{"compound": "Ti2VS6 (titanium vanadium sulfide)", "space_group": "P-1, triclinic", "method": "r2SCAN+rVV10", "bulk modulus K [GPa]": 41}